Calculated properties

## Tl2ZnSiTe4(310) (space group No. 121)
r2SCAN+rVV10 results
γ_surf: 0.39 J m⁻²

## omega-phase Zr(21-31)
r2SCAN+D4 results
γ_surf: 2.02 J m⁻²
observed: Zr (α (hcp), P63/mmc): mean surface energy = 1.9 J/m²

## SiSe2 (space group I-42d), (101) surface
r2SCAN+rVV10 results
γ_surf: 0.72 J m⁻²

## LaAl3Sn2O8(210) (space group No. 224)
r2SCAN meta-GGA results
remark: perhaps lowered by a distortion
γ_surf: 1.17 J m⁻²

## NiPtS2 (space group P42/m), (121) surface, no spin
r2SCAN meta-GGA results
γ_surf: 0.99 J m⁻²

## RbRu(CN)3(100) (space group No. 225)
r2SCAN+rVV10 results
γ_surf: 0.83 J m⁻²

## Ca2LaN2(01-13) (space group No. 164)
r2SCAN+rVV10 results
γ_surf: 0.69 J m⁻²

## LiCu5Ta2Te8(001) (space group No. 115)
r2SCAN meta-GGA results
γ_surf: 0.05 J m⁻²

## PbTbF5(10-10) (space group No. 156)
r2SCAN meta-GGA results
remark: perhaps lowered by a distortion
γ_surf: 0.39 J m⁻²

## ordered Na0.5Li0.5Te3(11-21) (space group No. 156)
r2SCAN+rVV10 results
γ_surf: 0.33 J m⁻²

## In5As3Se3 (space group Pmm2), (010) surface
r2SCAN+rVV10 results
γ_surf: 0.61 J m⁻²

## SF4(311) (space group No. 43)
r2SCAN+rVV10 results
γ_surf: 0.10 J m⁻²